Formula, Case, Theory, Remark, Result
amorphous oxide with a metal composition of In:Ga:Zn = 1:2:1, "O atom (bonded to 1 In and 2 Ga; 2.78 Å from the defect) at interstitial H (charge +1; as a hydroxyl; nearest metals Zn at 2.2 Å, Zn at 2.6 Å, Ga at 2.7 Å, Ga at 2.8 Å and In at 2.9 Å)", LAK on r2SCAN geometries, such values missed their lab check; a learned potential made the glass, electric quadrupole coupling constant C_Q of the O-17 nucleus 4.94 MHz
amorphous In-Zn oxide (In:Zn = 1:3), "O atom (bonded to 1 In and 3 Zn; 3.88 Å from the defect) at interstitial H (charge -1; as a hydroxyl; nearest metals Zn at 2.4 Å, Zn at 2.4 Å, Zn at 2.7 Å, Zn at 2.8 Å and Zn at 2.9 Å)", HSE06 on r2SCAN geometries, "such values missed their lab check; a learned potential made the glass; it may ionize in a larger cell; metals trap two of the electrons, and in HSE06 such forms are almost never as stable as charge +1; includes a lasting rearrangement of the glass", electric quadrupole coupling constant C_Q of the O-17 nucleus 1.62 MHz
amorphous In-Zn oxide (In:Zn = 1:2), "O atom (bonded to 2 In and 2 Zn; 1.93 Å from the defect) at interstitial H (charge +1; as a hydroxyl; nearest metals Zn at 2.3 Å, Zn at 2.5 Å, In at 2.7 Å, In at 2.7 Å and In at 2.7 Å)", LAK on r2SCAN geometries, such values missed their lab check; a learned potential made the glass, electric quadrupole coupling constant C_Q of the O-17 nucleus 2.00 MHz
a-Ga-Zn-O (cation ratio Ga:Zn = 5:1), "O atom (bonded to 2 Ga and 1 Zn at 1.78 to 2.01 Å), defect-free quenched configuration #4", r²SCAN, such values missed their lab check; a learned potential made the glass, electric quadrupole coupling constant C_Q of the O-17 nucleus 4.38 MHz; EFG asymmetry parameter η 0.72